Within GGA-PBEsol, diffusion of the interstitial F along the Σ5 (210)[001] symmetric tilt grain boundary in fluorite NiSi2 (remark: not checked against measurements; some host atoms leave their sites in the lowest form) is found to have a defect segregation energy, E<sub>seg</sub>, from the NiSi<sub>2</sub> bulk to the boundary (negative for attraction) of -1.70 eV.